First-principles data

crystal; symmetry; system; functional; remark; result
TaNbRh6Co6Al2; Imm2; -; DFT-PBEsol; -; bulk modulus 252 GPa
lithium ytterbium oxide (LiYbO2); -; (001) surface slab, thickness of about 7 Å, with substitution of the outermost Yb by Er; DFT-r2SCAN; "doubtful: the cell isn't fully relaxed; 4f moments left out"; largest spin moment on one atom 2.928 μB
GaAlBN3; Cc; -; DFT (LDA); -; "computed widest gap near the Fermi level 3.983 eV; computed gap between filled and empty levels 3.983 eV"
Co5Fe(10-10) slab; No. 189; film thickness 11.1 Å; DFT (LDA); -; "density of states within about 0.2 eV of the Fermi level 1.086 states/eV per atom; spin polarisation near the Fermi level -51.79 %; largest spin moment on one atom 2.462 μB"
ZnAs2F12; P-1; -; rVV10; -; "computed widest gap near the Fermi level 3.756 eV; computed gap between filled and empty levels 3.756 eV"
MoPdSe4; P21/c; -; DFT-PBEsol; -; computed band gap 0.00 eV
SrCaAuZn; Amm2; (010) surface, 4.3 Å film; PBEsol+D3; -; density of states within about 0.2 eV of the Fermi level 0.732 states/eV per atom
AuSb2S2; No. 11; -; MS-B86bl; doubtful: it includes the strain energy of another functional's geometry; formation energy -0.08 eV per atom
InNi4Sb; No. 63; -; DFT-r2SCAN; -; volume 14.1 Å³ per atom
Ga2AuAg3Ti2; No. 99; -; TM; -; net magnetic moment 0.24 μB per atom
Pd3Mo2(1 1 0) slab; No. 139; film thickness 7.7 Å; DFT-PBEsol; -; density of states within about 0.2 eV of the Fermi level 0.937 states/eV per atom
NiRh2Ti; No. 123; Al incorporated on the Ni sublattice, substitution level 1/8; DFT-r2SCAN; -; density of states within about 0.4 eV of the Fermi level 0.796 states/eV per atom
In7P4Sb3; No. 1; neutral In-on-P antisite (site 3 of 4), 28-atom supercell, elemental reference states; DFT-HSE06; doubtful: it includes the strain energy of another functional's geometry; formation energy 2.28 eV
Ga2In2P3As; No. 6; neutral As-on-P antisite (site 2 of 6), 32-atom supercell, elemental reference states; r2SCAN+rVV10; -; formation energy 0.04 eV
SnAg8; No. 139; -; DFT-PBEsol; doubtful; density of states within about 0.4 eV of the Fermi level 0.264 states/eV per atom
Mg2SrO3(0 1 0) slab; No. 71; film thickness 6.2 Å; r2SCAN+D3(BJ)-ATM; -; surface energy 1.26 J/m²
ordered ZrTe0.5Se0.5; No. 26; -; DFT-PBEsol; doubtful: the cell and its end members may not have kept one structure; energy of mixing from ZrTe and ZrSe in the Pnma structure 71.12 meV/atom
alpha-quartz germanium(IV) oxide(10-11) slab; -; film thickness 13.8 Å; EV93; -; electron affinity 6.13 eV
PdIr2Y4(10-11) slab; No. 166; film thickness 4.1 Å; DFT-HSE06; -; work function 2.32 eV
Zr4I4Br3Cl; P1; -; rVV10; -; "hole mass (harmonic mean over directions) 0.933 m_e; shear modulus (Hill average) 15.24 GPa; Young's modulus (Hill average) 38.42 GPa; highest zone-centre vibration of the computed cell 276.6 cm⁻¹; energy of mixing from ZrICl and ZrIBr in the Cm structure 1.074 meV/atom; Poisson's ratio (Hill average) 0.261"
Nb2W2O11; R-3m; sheet, 1 layer; HSE06+D3; -; "mean distance to the nearest neighbour 1.808 Å; height between the outermost atoms 9.147 Å; lattice constant a 5.657 Å"
InAu2La; No. 194; -; DFT-PBEsol; -; "density of states within about 0.2 eV of the Fermi level 0.601 states/eV per atom; shear modulus (Hill average) 30.69 GPa; Young's modulus (Hill average) 82.93 GPa; elastic constant C11 135.3 GPa; elastic constant C12 78.73 GPa; elastic constant C13 66.49 GPa"
CuSn2; -; (001) film, about 12 Å thick, with Al for the outermost Sn; DFT-PBEsol; -; work function 4.11 eV
inverse Heusler AlCoFe2(1 1 0) slab; -; film thickness 4.0 Å; DFT-HSE06; doubtful: the run may have ended in a false, metastable or unconverged electronic or spin state; "density of states within about 0.2 eV of the Fermi level 0.284 states/eV per atom; spin polarisation near the Fermi level 17.78 %; largest spin moment on one atom 3.078 μB"